First-principles data

| Formula | Space group | Case | Theory | Remark | Result |
|---|---|---|---|---|---|
| C₂H₂ adsorbed on a β-Si₃N₄(0001) surface terminated with 6.0 NH₂ nm⁻² and 6.0 NH nm⁻² | - | adsorbed without dissociation, 0.67/nm² | r2SCAN+rVV10 | - | deformation energy of the surface 0.01 eV; deformation energy of the adsorbate 0.00 eV; interaction energy of the deformed adsorbate and surface -0.27 eV; nonlocal dispersion term of the adsorption energy -0.11 eV; zero-point energy change on adsorption 0.02 eV; highest harmonic wavenumber of the adsorbate 3486 cm-1 |
| clean Ir(111) surface | - | C atom (in C14H17Ru; bonded to H and C, and to 2 Ir of the surface) of reacted Ru(EtCp)2 (split into C14H17Ru (on Ir) and H (on Ir)), areal coverage of 0.98 per square nanometer | r2SCAN ΔSCF on r2SCAN+rVV10 geometries | not checked against measurements; other products may be lower | core-level C 1s binding-energy shift (relative to C bonded to H, 2 C and Ru in gaseous Ru(EtCp)2, 1.43, 1.43 and 2.18 Å from its heavy neighbours, after adding the adsorbate-free surface's work function) -0.55 eV; initial-state part of the C 1s shift (relative to C bonded to H, 2 C and Ru in gaseous Ru(EtCp)2, 1.43, 1.43 and 2.18 Å from its heavy neighbours, after adding the adsorbate-free surface's work function) 2.30 eV; final-state (screening) part of the C 1s shift (relative to C bonded to H, 2 C and Ru in gaseous Ru(EtCp)2, 1.43, 1.43 and 2.18 Å from its heavy neighbours, after adding the adsorbate-free surface's work function) -2.85 eV |
| Au3Cd | Pm-3m | r2SCAN structure | r2SCAN + Boltzmann transport with a constant relaxation time | this method missed its lab check on Hall coefficients for a constant mean free path | ordinary weak-field Hall coefficient at 295 K (negative if electron-like) -0.363 ×10⁻¹⁰ m³/C |
| the reaction CC(O)CHC(CF3)O* → CHC(CF3)O* + CCO* on Ru(0001) | - | - | r2SCAN+rVV10//rev-vdW-DF2 | not checked against measurements | reaction energy (each species adsorbed separately) -0.30 eV |
| gaseous SiCl2(NMe2)2 | - | name: dichlorobis(dimethylamino)silane | ωB97M-V//ωB97X-D3(BJ) | not checked against measurements | vertical ionization energy 8.80 eV; adiabatic ionization energy 8.09 eV |
| molybdenite (moly disulfide) | P6₃/mmc, no. 194 | substitutional C impurity at the S site, 2H polytype, at the measured lattice, charge -2, atom: Mo with 1 C at 2.02 Å and 5 S at 2.42 Å, 2.0 Å from the defect | DFT (r2SCAN) | - | Bader charge of Mo (ground state) 1.31 e; change in the Bader charge of Mo (from the perfect crystal) 0.05 e |
| gaseous TiH2F2 | - | name: difluorodihydridotitanium | binary-encounter-Bethe (BEB) theory on Hartree-Fock orbitals with an ωB97M-V threshold | not checked against measurements; Hartree-Fock's electronic state may differ from DFT's | electron-impact ionization rate coefficient (Maxwellian electrons, kT = 2 eV) 4.6e-17 m³/s; electron-impact ionization rate coefficient (Maxwellian electrons, kT = 3 eV) 5.4e-16 m³/s; electron-impact ionization rate coefficient (Maxwellian electrons, kT = 5 eV) 4.6e-15 m³/s; electron-impact ionization rate coefficient (Maxwellian electrons, kT = 10 eV) 3e-14 m³/s |
| the gas-phase dissociation MoMe3⁺ → MoMe2 + CH3⁺ | - | - | ωB97M-V//ωB97X-D3(BJ) | not checked against measurements | dissociation energy at 0 K 4.81 eV |
| neutral Lu atom interacting with a neutral Au atom in vacuum | - | lowest-lying state found, unrestricted orbitals | scalar-relativistic r2SCAN | - | expectation value of S² (1.6 Å apart) 0.00; expectation value of S² (1.8 Å apart) 0.00; expectation value of S² (2 Å apart) 0.00; expectation value of S² (2.2 Å apart) 0.00 |
| Pt on Ag(110) in pseudomorphic registry | - | - | RPBE | the same calculation in r2SCAN+rVV10 missed its lab check on wetting; two layers have merged into one denser, buckled layer | energy per atom to add monolayer 2 from the unstrained bulk metal -0.19 eV; energy per atom to add monolayer 3 from the unstrained bulk metal 0.27 eV |
| the reaction MoO(N(CH3)2)* → Mo(N(CH3)2)* + O* on Mo(321) | - | - | rev-vdW-DF2 | - | Mo-O distance in the transition state (breaking bond) 2.69 Å; magnitude of the transition state's imaginary frequency (rigid slab) 136 cm-1; net Bader charge on the adsorbate in the transition state -1.20 e; zero-point correction to the forward barrier -0.03 eV |
| rock-salt magnesium monoxide | - | Zn interstitial migration, path: the lowest for long-range travel, charge +2 | DFT (PBEsol) | not checked against measurements | lowest principal value of the saddle's elastic dipole less the ground state's orientation average (positive if it expands the crystal) -14.7 eV; middle principal value of the saddle's elastic dipole less the ground state's orientation average (positive if it expands the crystal) 5.4 eV; highest principal value of the saddle's elastic dipole less the ground state's orientation average (positive if it expands the crystal) 11.0 eV |
| gaseous tBuCl | - | name: tert-butyl chloride | ωB97X-D3(BJ) | - | Hirshfeld charge on each CH3 group 0.02 e; Hirshfeld charge on the C atom that bears no H 0.03 e; Hirshfeld charge on the Cl atom -0.10 e |
| dissociation of MoOBr₂* into MoOBr* and Br* on Si-terminated hexagonal MoSi₂(101̄1) | - | - | rev-vdW-DF2 | this method missed its lab check | activation barrier from the adsorbed reactant 0.67 eV |
| clean Pt(111) surface | - | tricarbonyl(trimethylenemethane)ruthenium adsorbed on a full inhibitor layer of butanethiol (bound by BuSH → C4H9S* + ½ H2; 5.4 per nm²), at a gas pressure of 10 Pa, in a 1.67 nm² simulation cell | transition-state theory on rev-vdW-DF2//r2SCAN+rVV10 | not checked against measurements; with estimated vibrations | log10 of the equilibrium fractional coverage by the intact molecule, ignoring reactions (250 °C) -11.3 |
| removal of one oxygen atom from an isolated NiOCl molecule to leave NiCl | - | - | B2GP-PLYP-D3(BJ)//ωB97X-D3(BJ) | not checked against measurements; spin-contaminated; an electronic state is unsure | bond dissociation energy at 0 K 3.62 eV |
| 2H-tungsten(IV) selenide | - | substitutional Er impurity at the W site | DD-RSH-CAM | the carriers may be the host's own; this method missed its lab check; 4f levels left out | transition level above valence band (0/-1) 0.42 eV; transition level below conduction band (0/-1) 1.08 eV; transition level above valence band (-1/-2) 0.84 eV; transition level below conduction band (-1/-2) 0.67 eV |
| Al | Fm-3m | free-standing 0.92 nm thick (111) film, 4 atomic layers, 300 K, current along [10-1] | RPBE on rescaled r2SCAN geometries | not checked against measurements | ballistic conductance per width (Fermi level shifted by -0.2 eV) 14.7 G₀/nm; ballistic conductance per width (Fermi level shifted by -0.1 eV) 15.6 G₀/nm; ballistic conductance per width (Fermi level shifted by +0.1 eV) 16.1 G₀/nm; ballistic conductance per width (Fermi level shifted by +0.2 eV) 16.3 G₀/nm |
| freestanding (1̄11)-oriented monoclinic ZrO₂ (P21/c) thin film with a thickness of 5 cation layers | - | both in-plane lattice parameters strained by +3%, bare faces | LDA on r2SCAN+rVV10 geometries | not checked against measurements | surface energy (mean of both faces, relative to the equally strained crystal) 1.40 J/m²; energy relative to the bulk monoclinic (P21/c) phase without strain 526.4 meV per cation; energy of the equally strained crystal that it was cut from relative to the bulk monoclinic (P21/c) phase without strain 115.5 meV per cation; magnitude of the difference between its faces' vacuum levels 0.00 eV |
| CoCp(CO)2 adsorbed on dried amorphous SiO2, with strained, exposed Si and 1.4 free OH per nm² | - | adsorbed without dissociation, 0.69/nm² | rev-vdW-DF2//r2SCAN+rVV10 | the same calculation in r2SCAN+rVV10 missed its lab check; one small patch, and a learned potential made the glass; the surface is metastable, as it has a lower form; at best metastable, as a reacted form is lower in r2SCAN+rVV10 | adsorption energy (negative if bound) -0.75 eV |
| c-Ge (Fd-3m) containing 1.4×10²¹ Al atoms per cm³ on lattice sites (3.12 at.%) | - | periodically doped with neutral impurities, r2SCAN cell parameters from before doping, excluding SOC, CB edge read at the L point | TASK on r2SCAN geometries | not checked against measurements | Fermi level below the valence band edge (undoped host with as many holes in jellium) 0.540 eV |
| S-substituted amorphous HfO₂ (0.8 O/nm² replaced, initially bare surface) | - | 1.20 nm² surface cell | RPBE//r2SCAN+rVV10 | one patch of a glass that a learned potential made | shift of the vacuum level from the unmodified surface (against the potential deep in the slab) 0.07 eV |
| ring-opening reaction between aqueous OH⁻ and the strained-SiO₂ model compound SiF₂O(SiH₂O)₂ via Si–O scission at SiF₂-O | - | associative pathway, 3 additional explicit waters, etchant concentration 1 mol/L | PBE0-D3(BJ)/SMD//B3LYP-D4 | this method missed its lab check; the change with temperature is unreliable | log10 of the Eyring rate per bond in s⁻¹ (80 °C, 1 mol/L of etchant) 6.4 |
| the gas-phase silylation IrCl3 + SiH4 → Ir(SiH3)Cl2 + HCl | - | - | ωB97M-V//ωB97X-D3(BJ) | not checked against measurements; strong spin-orbit coupling is left out | transition-state enthalpy at 298 K (relative to the separated reactants, triplet path, step 2 of 2) -45.2 kJ/mol |
| hydroxylated cubic bixbyite In₂O₃(111) (3.4 bridging OH/nm²) | - | C atom (in C9H24HfN3; bonded to 2 H, N and C; one of 3 alike) of the adsorbed product of the step O-H* + Hf(NEtMe)4 → O-Hf(NEtMe)3* + HNEtMe, areal coverage of 0.56 per square nanometer | r2SCAN on r2SCAN+rVV10 geometries | the product may have lower forms | Bader charge of C (ground state) 0.34 e; Bader charge of C (with the core hole, counting its charge) -0.75 e; adsorbate's gain of Bader electrons with the core hole (which overstates the charge transfer) 0.18; range of the initial-state C 1s shifts over the like atoms (highest less lowest) 0.40 eV |
| clean W(110) surface | - | C atom (bonded to 2 N, and to 3 W of the surface) of intact adsorbed 1,3-dimethylimidazol-2-ylidene, areal coverage of 0.88 per square nanometer | PBEsol ΔSCF on r2SCAN+rVV10 geometries | not checked against measurements | core-level C 1s binding-energy shift (relative to C bonded to 2 N in gaseous IMe, after adding the adsorbate-free surface's work function) -0.12 eV |
| gas-phase DI channel e⁻ + IrO₂F₂ → 2e⁻ + IrOF₂⁺ + O | - | - | ωB97M-V//ωB97X-D3(BJ) | not checked against measurements | thermochemical threshold energy at 0 K 13.43 eV |
| amorphous Ta2O5 with 4.7 OH per nm², carrying the product of MoCl5 → MoCl4* + Cl* (with one of the surface's O pulled off it and onto the Mo in the product's settled form) | - | reaction MoOCl4* + H2 → MoHOCl3* + HCl, 1.27 nm² cell, gas at 10 Pa | transition-state theory on rev-vdW-DF2//r2SCAN+rVV10 | not checked against measurements; one patch of a glass that a learned potential made; the precursor's own reaction is doubtful; the reference surface relaxed to a lower form; the slab has a lower form | Arrhenius activation energy of the reaction from the adsorbed state (250 °C) 1.15 eV; log10 of the rate constant of the reaction from the adsorbed state in s⁻¹ (250 °C) -1.0; log10 of the reverse rate constant in s⁻¹ (250 °C) 9.4; Arrhenius activation energy of desorption of the gaseous product (250 °C) 0.37 eV; log10 of the rate constant of desorption of the gaseous product in s⁻¹ (250 °C) 11.6; log10 of the reaction probability per collision (250 °C) -13.8 |
| CHCCHO* + O* → CHCCO* + OH* step on the (111) surface of Cu | - | - | harmonic transition-state theory on optB88-vdW//rev-vdW-DF2 | the same calculation in rev-vdW-DF2 missed its lab check on barriers | log10 of the forward rate constant in s⁻¹ (200 °C, per site at unit coverages) 4.0; log10 of the forward rate constant in s⁻¹ (300 °C, per site at unit coverages) 5.7; log10 of the forward rate constant in s⁻¹ (400 °C, per site at unit coverages) 6.9; log10 of the backward rate constant in s⁻¹ (300 °C, per site at unit coverages) 3.1 |
| Σ9 (111)/(-1-15)[1-10] asymmetric tilt grain boundary in diamond-cubic Ge | - | - | hybrid DFT (HSE06) | from thin grains and few k-points, so it can be tenths of an eV off; the two grains' band edges are offset, which narrows the gap | calculated band gap 0.13 eV; highest occupied level relative to the bulk valence band maximum 0.12 eV; lowest empty level relative to the bulk conduction band minimum -0.38 eV |
| the third intermediate in the aqueous cleavage of the Si-N bond of SiF3-NH2 (a cluster model of silicon nitride) by HF2⁻ | - | 3 further explicit waters, etchant at 1 mol/L, associative path; at this point: adduct | B3LYP-D4/C-PCM | - | Si-N distance (bond to the leaving group) 1.940 Å; Si-O distance (new bond) 1.836 Å; angle between the new bond and the bond to the leaving group 88 degrees |
| amorphous In-Zn oxide (In:Zn = 1:3) | - | O vacancy holding two H (charge +1; as two H on metals; the missing O was bonded to 2 In and 2 Zn; nearest metals Zn at 1.8 Å, Zn at 2.4 Å, In at 2.5 Å, In at 2.6 Å and Zn at 2.7 Å) | HSE06 on r2SCAN geometries | not checked against measurements; a learned potential made the glass; the structure isn't a minimum in HSE06; this form is never the stable one in HSE06 | standard deviation of the whole ESR pattern from In, Ga and H hyperfine splittings 19.7 mT; standard deviation of the whole ESR pattern from In, Ga and H hyperfine splittings (without the nucleus that adds most) 12.8 mT; participation ratio of the spin (as a share of a cell of about 150 atoms) 0.061 |